According to HSE06, an O vacancy near the SiO2/4H-SiC(11-20) interface (a-SiO2 side of interface 1, d = 0.6 Å) (remark: one site in one model; this method missed its lab check) has a (+2/+1) charge transition level above the VBM of 4H-SiC of 0.00 eV and a (+1/0) charge transition level above the VBM of 4H-SiC of 0.13 eV.